DFT results

PBEsol run on tetragonal Ga2In6Sr [P4/mmm, #123], Zn dopant on a Ga site (Zn_Ga), 1/8 substitution finished: ΔE_sub = 0.08 eV
LDA run on alpha-As2Se3, Cl dopant on a Se site (Cl_Se) (site 1 of 3), 1/24 substitution (remark: doubtful: it relaxed to a cell whose proportions differ from the given one's by over 8%) finished: ΔE_sub = -0.28 eV
WC run on orthorhombic SnPd7P2 [Fmmm, #69], Au dopant on a Pd site (Au_Pd) (12-fold site), 1/21 substitution (remark: doubtful: it includes the strain energy of another functional's geometry) finished: ΔE_sub = 0.86 eV
PET-OMat-S (machine-learned potential) run on monoclinic GeSi5 [Cc, #9], B dopant on a Si site (B_Si) (site 3 of 5), 1/60 substitution finished: ΔE_sub = 0.41 eV
PET-OMat-S (machine-learned potential) run on orthorhombic ZnCaBaSb2 [Cmc21, #36], Ge dopant on a Sb site (Ge_Sb) (8-fold site), 1/12 substitution finished: ΔE_sub = 1.06 eV
r²SCAN+SOC run on rhombohedral Al3Ga2N3P2 [R3m, #160], Ge dopant on a P site (Ge_P) (next to 1 Al and 3 Ga), 1/8 substitution finished: ΔE_sub = 1.71 eV
PET-OMat-S (machine-learned potential) run on MnPd9Ag2 [P4/mmm], Fe substituting for Pd (site 1 of 4), 1 in 18 finished: ΔE_sub = 0.05 eV
optB88-vdW run on Zr3SSe5 [P3m1], Y substituting for Zr (site 1 of 3), 1 in 12 (remark: doubtful: it includes the strain energy of another functional's geometry) finished: ΔE_sub = -0.19 eV